First-principles data

- low-density amorphous InGaZnO4 (5.53 g/cm³), O atom (bonded to 3 Ga; 3.48 Å from the defect) at interstitial H (charge -1; as a hydroxyl; nearest metals In at 2.6 Å, Ga at 2.6 Å, Ga at 3.1 Å, In at 3.3 Å and Ga at 3.4 Å): LAK on r2SCAN geometries (remark: such values missed their lab check; a learned potential made the glass; metals trap two of the electrons, and in HSE06 such forms are almost never as stable as charge +1) quadrupole coupling C_Q of ¹⁷O 4.25 MHz
- amorphous multicomponent oxide with In, Ga and Zn cations in a mole ratio of 4:2:3, O atom (bonded to 2 In and 1 Ga at 1.87 to 2.22 Å), no defects, quench #1: r2SCAN with semicore states (remark: such values missed their lab check; a learned potential made the glass) quadrupole coupling C_Q of ¹⁷O 2.14 MHz
- amorphous In-Ga oxide (In:Ga = 1:1), O atom (bonded to 2 In and 2 Ga; 2.99 Å from the defect) at an O vacancy holding one H (charge +1; as H on metal; the missing O was bonded to 2 In and 2 Ga; nearest metals In at 2.2 Å, Ga at 2.4 Å, Ga at 2.4 Å, In at 2.8 Å and Ga at 3.4 Å): HSE06 on r2SCAN geometries (remark: such values missed their lab check; a learned potential made the glass) quadrupole coupling C_Q of ¹⁷O 3.86 MHz
- amorphous multicomponent oxide with In, Ga and Zn cations in a mole ratio of 2:1:2, O atom (bonded to 1 In and 2 Ga at 1.83 to 2.14 Å), no defects, quench #3: DFT (r2SCAN) (remark: such values missed their lab check; a learned potential made the glass; the sign means little, as η is near 1) quadrupole coupling C_Q of ¹⁷O 4.81 MHz, field-gradient asymmetry η 0.91